DFT results

According to DFT (r2SCAN), substitutional Ge on the As site (GeAs) in B3 aluminium arsenide (q = +1, 2 unpaired spins) (remark: rough, as its electronic state depends on the k-points; sensitive to a small gap between the defect's levels) has a radial force constant of the shortest Ge–Al pair of 7.5 eV/Å² and a bond-stretching force constant between germanium and each of its 2nd to 4th closest aluminum atoms of 3.1 eV/Å².